crystal & space group & case & theory & remark & result \\
\hline
Cd1 Pb3 S1 Se3 & Imm2 & Imm2 order with 50% unlike pairs & GGA-PBEsol & - & average volume per atom 27 Å^3/atom \\
As1 B2 Bi1 & R3m & +2% uniaxial strain along [11-20], other dimensions held & r²SCAN & doubtful: the gap is so narrow that the bands may be crossed or inverted & calculated band gap 0.1 eV \\
ilmenite-type CaSnO$_{3}$ & - & -1.5% biaxial strain in the (0001) plane & HSE & - & (0001) out-of-plane strain 1.313 % \\
C$_{16}$H$_{10}$ZnN$_{4}$O$_{2}$ & P$\bar{1}$ & +2.4% uniaxial strain along [100], other dimensions held & RS-DDH & - & calculated band gap 4.7 eV \\